Task: estimate the PBEsol result for Rb3Ag3Sb2 [R-3m].
Answer: K_0 20 GPa

Task: estimate the PBEsol result for CoAlSb [F-43m].
Answer: K_0 133 GPa

Q: What does PBEsol give for Al2GeSe [I-42d]?
A: The K_0 is 60 GPa.

Task: estimate the SevenNet-l3i5 (machine-learned potential) result for Ti3MoC3N [Amm2].
Answer: K_0 251 GPa

Task: estimate the PBEsol result for TiNb2Ru5Al2 [P4/mmm].
Answer: K_0 234 GPa

Q: What does PET-OMat-S (machine-learned potential) give for Co2ZnGe2 [P-3m1]?
A: The K_0 is 135 GPa.

Q: What does PET-OMat-S (machine-learned potential) give for Y2Ag2ZnHgGa4 [C222]?
A: The K_0 is 76 GPa.

Q: What does HSE06 give for AlRhPdZn [F-43m]?
A: The K_0 is 182 GPa.

Task: estimate the PET-OMat-S (machine-learned potential) result for FeRuCuAl3 [I4/mmm].
Answer: K_0 157 GPa

Q: What does PBEsol give for MoNi3 [Pm-3n]?
A: The K_0 is 253 GPa.

Task: estimate the MACE-MPA-0 (machine-learned potential) result for La3Y3In3Mg2Al [Imm2].
Answer: K_0 50 GPa

Q: What does PBEsol give for Ca2Al2S5 [Ima2]?
A: The K_0 is 66 GPa.

Task: estimate the SevenNet-l3i5 (machine-learned potential) result for Pd5Al7 [I4mm].
Answer: K_0 123 GPa

Task: estimate the r2SCAN result for HfV3C4 [Pm-3m].
Answer: K_0 287 GPa

Q: What does PET-MAD-S 1.6 (machine-learned potential) give for Zr5GeTa2C2 [I4/mmm]?
A: The K_0 is 142 GPa.

Q: What does LDA+SOC give for CaMgPH [P4/nmm]?
A: The K_0 is 52 GPa.